DFT results

When the (010) surface of RbHS (P21/m) (5.0 Å film) is calculated with HSE12s, the calculated VBM–CBM gap is 3.99 eV.
When Fe2Nd2O3Se2 (I4/mmm, #139) is calculated with GGA-PBEsol, the largest atomic spin magnetic moment is 2.914 Bohr magnetons.
We ran r2SCAN+SOC on Sc4Pt2NiZn (R-3m) and found that its D(E) averaged from about 0.4 eV below to about 0.4 eV above E_F is 0.610 states/eV per atom.
When a neutral gallium-on-indium antisite defect (site 2 of 2) in ordered In0.375Ga0.125Al0.5N (P-4, #81) (32-atom supercell, elemental reference states) is calculated with HSE (remark: doubtful: it includes the strain energy of another functional's geometry), the E_f is -1.11 eV.
We ran GGA-PBEsol on a neutral phosphorus-on-iridium antisite defect (4-fold site) in Ir2LaGeP (P4/nmm, #129) (30-atom supercell, elemental reference states) and found that its E_f is 1.05 eV.
When copper replacing cobalt (12-fold site) in Co21B6Sn2 (Fm-3m, #225) (1 of 21 replaced) is calculated with BEEF-vdW (remark: doubtful: it includes the strain energy of another functional's geometry), the energy of substitution is 0.05 eV.
We ran r²SCAN on the WTiB2 (110) surface (Amm2, #38) (5.5 Å thin film) and found that its electron work function is 4.41 eV.
When nickel replacing chromium in Cr2Si2O7 (C2/m, #12) (1 of 6 replaced) is calculated with GGA-PBEsol (remark: not the ground state), the M_tot per cell is 16 Bohr magnetons and the largest atomic spin magnetic moment is 2.457 Bohr magnetons.